Simulation summary

crystal & space group & system & theory & remark & result \\
\hline
GaAl2PAs2 & P3m1 & -1.5% uniaxial strain along [0001] & DFT (LDA) & - & conduction-band effective mass 0.08 m_0 \\
MoSeTe & - & sheet, biaxial in-plane strain ε = -2.4% & Stillinger-Weber (force field) & - & strain energy 15.15 meV/atom; average in-plane stress (tensile positive) -3.109 N/m \\
Pt$_{3}$CoSi$_{4}$ & Pm & - & PET-OMat-S (machine-learned potential) & - & volume 14.4 Å³ per atom \\
MgCd$_{2}$HgS$_{4}$ & Cm & - & TPSS & doubtful: it includes the strain energy of another functional's geometry & heat of formation -0.70 eV per atom \\
MnTi$_{2}$SnO$_{6}$ & R3 & biaxial ε$_{∥}$ = +2%, (0001) plane & CHGNet 0.3.0 (machine-learned potential) & - & volume 12.1 Å³ per atom \\
PbAl$_{2}$HfO$_{6}$ & R32 & - & RPBE & - & computed VBM–CBM gap 2.45 eV \\
Na$_{2}$Mn$_{3}$VO$_{8}$ & R-3m & at 4 GPa & DFT-PBEsol & - & (V − V$_{0}$)/V$_{0}$ -2.721 % \\
ordered Sn$_{0.5}$Ge$_{2.5}$N$_{4}$ & Pm & biaxial ε$_{∥}$ = -1.2%, (001) plane & DFT-PBEsol & - & conduction-band effective mass 0.23 m_0 \\
Na2ReSe4 & P-62m & - & MACE-MPA-0 (machine-learned potential) & doubtful: it relaxed to a cell whose proportions differ from the given one's by over 8% & heat of formation -0.44 eV per atom \\
InGaAsSb & Pmm2 & biaxial ε$_{∥}$ = +0.8%, (100) plane & DFT-PBEsol & - & volume 28.7 Å³ per atom \\
GeC & Cm & - & DFT-PBE & - & a-axis length 10.94 Å; b-axis length 3.237 Å; unit cell dimension c 8.105 Å; density 5.627 g/cm³; mean NN distance 1.870 Å; ∠(a, c) of the conventional cell 119.5 degrees \\
RbKVF$_{6}$ & P2$_{1}$ & - & DFT-r2SCAN & - & magnetization M 0.11 μB/atom \\